First-principles data

| crystal | symmetry | system | method | remark | result |
|---|---|---|---|---|---|
| gas-phase oxidative addition WCp2 + H2S → WHCp2(SH) | - | - | ωB97X-D3(BJ) | - | sulfur–hydrogen distance across the broken bond in the product 2.77 Å; product Mayer bond order for the broken sulfur–hydrogen bond 0.00; distance between the newly bonded W and S atoms in the product 2.46 Å; Mayer bond order between the newly bonded W and S atoms in the product 1.00; distance between the newly bonded W and H atoms in the product 1.69 Å; Mayer bond order between the newly bonded W and H atoms in the product 0.89 |
| elementary step AlH(CH₃)₂* → Al(CH₃)₂* + H* on Al₃Ta(110) (Al termination) with CH₃O pre-adsorbed at 8.6 per nm² | - | 1.4 nm² cell | rev-vdW-DF2 | the layer has a lower arrangement that the search missed; the surface itself rearranges; the layer rearranges into a higher form than its reference, and a lower one may exist; the barrier may be too low, as DFT didn't follow the whole path | aluminum-hydrogen distance in the activated complex (bond being broken) 2.14 Å; ν‡ (magnitude of the imaginary frequency, fixed slab) 88 cm^-1; net Bader charge on the adsorbate in the activated complex -0.47 e; zero-point vibrational energy correction to the forward reaction barrier -0.03 eV |
| RuCp2 adsorbed on Ru(0001) precovered with 7.5 CO per nm² | - | 1.59 nm² cell | r2SCAN+rVV10//rev-vdW-DF2 | the same calculation in rev-vdW-DF2 missed its lab check on clean surfaces | energy of adsorption (negative = exothermic) -1.81 eV; E_ads − E_ads(clean surface), positive if weaker -0.38 eV |
| the aqueous cleavage of the Si-O bond of Si(OH)3-OSi(OH)2F (a cluster model of SiO2) by HF with H3O⁺ | - | 3 further explicit waters, etchant at 1 mol/L, its parts already together, associative path | PBE0-D3(BJ)/SMD//B3LYP-D4 | this method missed its lab check; a lower path may exist | Gibbs energy of activation at 25 °C taken as the largest increase from the reactants or any preceding minimum 60.0 kJ/mol; log10 k (Eyring, per bond, k in s⁻¹, 25 °C, 1 M preassociated etchant) 2.3 |
| hexagonal La₂O₃ | P3̄m1 | germanium-for-lanthanum substitution, net spin 1 μB at charge 0 and 0 μB at charge -1, in a metastable form at charge -1 | HSE06 + one-dimensional multiphonon theory | one charge is never the lowest (negative U); one vibration describes it poorly; depends on where the coupling is taken; such values missed their lab check badly, and real capture can be far faster | direct NMP electron capture cross section, 300 K, charge state 0 5.1e-17 cm²; direct NMP electron capture cross section, 150 K, charge state 0 3.9e-17 cm²; direct NMP electron capture cross section, 450 K, charge state 0 7e-17 cm²; nonradiative electron capture coefficient at 300 K, direct multiphonon emission, for a center initially in charge state 0 5.8e-10 cm³/s; activation energy of the electron capture cross-section near 300 K, charge state 0 0.02 eV |
| SiO2 on Si0.75Ge0.25(110) strained to Si | - | Si atom (bonded to 3 O at 1.62 to 1.64 Å and 1 Si at 2.41 Å; 1.2 Å from the defect's centre; 4.0 Å into the amorphous SiO2 from the interface) at an O vacancy (charge 0; 3.4 Å into the amorphous SiO2 from the interface) in a stack | HSE06 | one small model of the interface | ground-state intrinsic atomic orbital (IAO) charge on the silicon atom 1.39 e |
| rutile GeO2 | P42/mnm | Y on Ge's site, charge +1, spin 1, about C2v symmetry, nucleus: O with 2 Ge at 1.94 to 1.98 Å and 1 Y at 2.32 Å, with the most spin, mean of 2 alike | PBEsol on HSE06 geometries | not a gapped ground state in this method | ¹⁷O A_iso -9.20 MHz; electron–nuclear dipolar coupling constant T for ¹⁷O (A∥ = A_iso + 2T) -33.6 MHz; electric quadrupole interaction constant eQV_zz/h of O-17 -3.64 MHz; Voronoi atomic spin population ρ 0.452 electrons |
| regular Al-O bond near the interface of amorphous Al₂O₃ on monolayer MoS₂ | - | 2.1 Å into the amorphous Al2O3 from interface 1, total charge 0, reaction: Al-O + H2 → Al-H + H-O | RPBE | one path at one site in one model; may include a change elsewhere in the stack; the end differs between HSE06 and r2SCAN; not checked against measurements | energy of the transition state relative to the final state 0.53 eV; ΔE_rxn 1.09 eV |
| Ge(110) surface with each topmost Ge atom bonded to one H atom | - | etch step (*Ge)(*GeH)Ge(OH)2 + H2O(g) → (*GeH)Ge(OH)3 + *GeH (H2O breaking the Ge-Ge back bond; once the site has reacted with 1 H2O), 1.36 nm² cell | transition-state theory on HSE06-D3(BJ)//r2SCAN+rVV10 | r2SCAN+rVV10 missed its lab check on barriers | log10(r/s⁻¹) for barrier crossing per vacant site from the gas at 1 Torr and 25 °C -10.1; log10(r/s⁻¹) for barrier crossing per vacant site from the gas at 1 Torr and 250 °C -4.5; log10(r/s⁻¹) for barrier crossing per vacant site from the gas at 1 Torr and 600 °C -1.4; log₁₀ of the surface reaction rate constant k (s⁻¹) from the adsorbed state at 25 °C -6.6; log₁₀ of the surface reaction rate constant k (s⁻¹) from the adsorbed state at 250 °C 1.8; log₁₀ of the surface reaction rate constant k (s⁻¹) from the adsorbed state at 600 °C 6.3 |
| β-Si3N4(0001) with 6.0 NH2 and 6.0 NH per nm² | - | reaction N-H* + PO(OMe)3 → N-PO(OMe)2* + MeOH (first ligand exchange), 1.50 nm² cell | r2SCAN+rVV10 | not checked against measurements | pre-reaction adsorption energy (negative = energetically favorable) -0.68 eV; final-state energy with the by-product desorbed, referenced to the isolated reactants -0.25 eV; energy of the separated products relative to the separated reactants for the best site identified -0.37 eV; ΔE_rxn from separated reactants to products still adsorbed on the surface -0.66 eV; desorption energy of the gaseous byproduct 0.41 eV |
| CH2CH adsorbed on Si/Ti-terminated Ti5Si3(0001) | - | - | RPBE//rev-vdW-DF2 | the same calculation in rev-vdW-DF2 missed its lab check; the program warned about an electronic state; some starts fell apart, so it may be short-lived | ΔEf [CH₄(g)/H₂(g) reference] 1.71 eV |
| hydroxylated m-HfO₂(1̄11) with 2.3 terminal and 2.3 bridging OH groups per nm² | - | band of the antisymmetric Hf-O stretch of O bonded to three Hf (mixed with the antisymmetric Hf-O stretch of O bonded to two Hf; skeletal bend at Hf bonded to seven O; one mode per cell) at the reacting site after the step (O)2HfCl2* + H2O → (O)2HfCl(OH)* + HCl (earlier: HfCl4 binds at O-H and loses Cl as HCl, then the grafted group loses Cl as HCl to another O-H), 1.3 nm² cell | rev-vdW-DF2 | not checked against measurements; the product may have lower forms | per-cell infrared absorption intensity for light polarized normal to the surface 210 km/mol |
| amorphous In-Ga oxide (In:Ga = 1:1) | - | O atom (bonded to 4 In at 2.07 to 2.25 Å), defect-free, quenched sample 8 | r2SCAN with semicore states | such values missed their lab check; a learned potential made the glass; the sign means little, as η is near 1 | C_Q(¹⁷O) 2.61 MHz |
| otherwise unpassivated AlN(101̄0) surface | - | reaction H2O(g) + H* → OH* + H2(g) (exchange with a surface group; the molecule's H atom bonds to the surface group's H atom, and the rest of the molecule stays on the surface) at a surface Al atom, 1.23 nm² cell | r2SCAN+rVV10 | not checked against measurements | forward reaction barrier from the adsorbed state 0.56 eV; energy of the transition state above the separated reactants -1.03 eV; activation energy of the reverse reaction starting from the adsorbed products 0.45 eV |
| an extra In atom in amorphous Ga2O3 | - | Fermi level at mid-gap | DD-PBE0 on r2SCAN geometries | not checked against measurements; a learned potential made the glass | q of the most stable charge state 3 e |
| amorphous In-Zn-O with In:Zn = 5:1 | - | In atom (bonded to 6 O; 3.79 Å from the defect) at an O vacancy holding two H (charge 0; as two H on metals; the missing O was bonded to 2 In and 1 Zn; nearest metals Zn at 1.9 Å, In at 2.2 Å, In at 2.4 Å, Zn at 3.2 Å and In at 3.4 Å) | r²SCAN | such values missed their lab check, which had only other elements; a learned potential made the glass; the structure isn't a minimum in HSE06 | C_Q (e²qQ/h) of ¹¹⁵In 209 MHz; ηQ 0.82 |